Calculated properties

Formula	Space group	Method	Result
trigonal Eu2(CN2)F2	P-3m1, trigonal	r²SCAN shifted to the HSE06 gap	computed optical absorption onset relative to E_g 0.14 eV; direct-transition absorption onset at α = 10 × 10⁴ cm⁻¹ 3.12 eV; direct contribution to the absorption coefficient at 589 nm 0.00 per μm; ideal solar cell efficiency η (thickness L = 0.5 μm, direct absorption) 15.2 %
rhombohedral Ca3La3YS8	R-3m, rhombohedral	r²SCAN+rVV10	DOS at the Fermi level 0.29 per eV per atom
monoclinic CoTh2Br2	C2/m, monoclinic	r²SCAN+rVV10	DOS at the Fermi level 0.48 per eV per atom
hexagonal LiHoGe	P-62m, hexagonal	r2SCAN meta-GGA	bulk elastic modulus 66 GPa
Sr2B5O9(OH)	P21/c	r²SCAN with spin–orbit coupling	magnitude of the valence-band spin splitting 0.00 meV; spin-splitting coefficient α_VB 0.00 eV Å; conduction-band spin splitting 0.00 meV; k-linear conduction-band spin-splitting coefficient 0.00 eV Å
triclinic CaFe5(O2)(PO4)5	P-1, triclinic	r²SCAN+U	net spin moment 0.00 μB per atom
NdAg2Ge2	I4/mmm	r2SCAN meta-GGA	plasma energy 4.32 eV; root-mean-square Fermi velocity 8.42 ×10⁵ m/s; electrical resistivity times electron MFP 22.9 ×10⁻¹⁶ Ω m²; lowest plasma frequency ω_p 3.84 eV; largest intraband plasma frequency 4.55 eV; resistivity × MFP along the best axis 22.2 ×10⁻¹⁶ Ω m²
orthorhombic Ba6SbSe4	Cmcm, orthorhombic	HSE06 hybrid DFT	computed bandgap 0.09 eV
orthorhombic SrCu5Al7	Imm2, orthorhombic	r2SCAN meta-GGA	400–700 nm absorption cross section per volume of a sphere in water in the small-particle limit 10 μm²/μm³; 700–1350 nm absorption cross section per volume of a sphere in water in the small-particle limit 4.0 μm²/μm³
monoclinic AuSi	C2/m, monoclinic	r2SCAN meta-GGA	ε_2 at 3 eV excluding the intraband (Drude) term 22; ε_2 at 5 eV excluding the intraband (Drude) term 7.5
tetragonal Y4Mg3Ni	P4/mmm, tetragonal	r2SCAN meta-GGA	bulk elastic modulus 50 GPa
φ-AgIn2	-	r2SCAN meta-GGA	lightness in the CIE L*a*b* color space 93; CIELAB a* -1; CIELAB b* 2; C* 2
SrRuIrAs2	I-4m2	r2SCAN meta-GGA	4d-projected electron count per Ru site in the occupied bands 7.4; normalized first moment of the occupied Ru 4d projected density of states about E_F -2.71 eV; 5d-projected electron count per Ir site in the occupied bands 8.0; normalized first moment of the occupied Ir 5d projected density of states about E_F -3.49 eV; 4s-projected electron count per As site in the occupied bands 1.7; normalized first moment of the occupied As 4s projected density of states about E_F -12.16 eV
chalcopyrite lithium gallium telluride	-	r²SCAN+rVV10	shear elastic modulus 14.3 GPa; Young modulus 37.3 GPa; Poisson's ratio (μ) 0.30; theoretical density 4.67 g cm⁻³; hydrostatic bulk modulus 31.3 GPa; universal anisotropy factor A_U 0.99
tetragonal Mn2Ni9Pd	P4/mmm, tetragonal	r2SCAN meta-GGA	net spin moment 1.16 μB per atom
monoclinic V5Se2S6	C2/m, monoclinic	r2SCAN meta-GGA	effective mass of electrons 2.60 m0
monoclinic NiIr2Zn	C2/m, monoclinic	r2SCAN meta-GGA	worst-axis ρ_0λ 13.7 ×10⁻¹⁶ Ω m²; transport spin polarization 12 %
tetragonal Mg5Zn2Sn	I4/mcm, tetragonal	r2SCAN meta-GGA	real permittivity ε′ at 633 nm -23; imaginary part of the dielectric function at 633 nm 22
tetragonal ZrFeGe2	P4/nmm, tetragonal	r2SCAN meta-GGA	largest sphere-integrated spin magnetisation 2.89 Bohr magnetons
orthorhombic BaCoPuSe3	Cmcm, orthorhombic	r²SCAN+rVV10	plasma energy 0.28 eV; root-mean-square Fermi velocity 2.00 ×10⁵ m/s; lowest plasma frequency ω_p 0.13 eV; largest intraband plasma frequency 0.43 eV; resistivity × MFP along the best axis 670 ×10⁻¹⁶ Ω m²; transport spin polarization 100 %
orthorhombic LaZnIn2	Cmcm, orthorhombic	r2SCAN meta-GGA	average net Bader charge per La atom 1.33 e; average net Bader charge per Zn atom -0.39 e; average net Bader charge per In atom -0.47 e
tetragonal Hf3NbZn2	P4/mmm, tetragonal	r2SCAN meta-GGA	shortest Hf–Zn bond length 2.88 Å; shortest Hf–Nb bond length 2.91 Å
BaPt4Ge4	I4/m	r2SCAN meta-GGA	magnitude of e²qQ/h at the Ge site 43.2 MHz; highest ν_NQR(Ge) 7.18 MHz
tetragonal NbSe4	P4/mcc, tetragonal	r2SCAN meta-GGA	4d-projected electron count per Nb site in the occupied bands 4.1; normalized first moment of the occupied Nb 4d projected density of states about E_F -3.43 eV; 4p-projected electron count per Se site in the occupied bands 4.2; normalized first moment of the occupied Se 4p projected density of states about E_F -3.71 eV
trigonal ordered Ga0.5Al0.5Se0.5S0.5	P3m1, trigonal	r²SCAN+rVV10	C11 111 GPa; C12 30.0 GPa; C13 11.1 GPa; C33 30.4 GPa; C44 8.4 GPa; C14 4.9 GPa
orthorhombic ordered Sc3.5Ga1.5N	Cmmm, orthorhombic	r2SCAN meta-GGA	C11 221 GPa; C12 47.9 GPa; C13 49.2 GPa; C22 168 GPa; C23 51.2 GPa; C33 242 GPa
Ba2MgZn3Sn4	P-4m2	r2SCAN meta-GGA	magnitude of e²qQ/h at the Mg site 4.16 MHz; highest ν_NQR(Mg) 1.25 MHz
matlockite-type BaClF	P4/nmm	HSE06 hybrid DFT	computed bandgap 6.83 eV
monoclinic K2SbCl5	P2_1/c, monoclinic	r²SCAN+rVV10	C44 5.5 GPa; C55 11.2 GPa; C66 6.9 GPa; C15 -4.3 GPa; C25 0.5 GPa; C35 -3.7 GPa
hexagonal La3Pd2PtIn3	P-62m, hexagonal	r2SCAN meta-GGA	unscreened free-electron (Drude) plasma energy 3.16 eV; minimum Drude plasma frequency over polarization directions 2.75 eV; lowest bulk plasmon energy 11.77 eV; total solar absorptance of an opaque surface 45 %; visible light transmittance of a 10 nm film 27 %; width of the hyperbolic region 0.00 eV
Ca2Ni3	Cmce	r2SCAN meta-GGA	shear elastic modulus 33.8 GPa; Young modulus 88.2 GPa; Poisson's ratio (μ) 0.31; theoretical density 4.80 g cm⁻³; hydrostatic bulk modulus 74.9 GPa; universal anisotropy factor A_U 0.33
orthorhombic Cs2AuNbS4	Fddd, orthorhombic	r²SCAN+rVV10	average net Bader charge per Cs atom 0.83 e; average net Bader charge per Au atom 0.00 e; average net Bader charge per Nb atom 1.87 e; average net Bader charge per S atom -0.88 e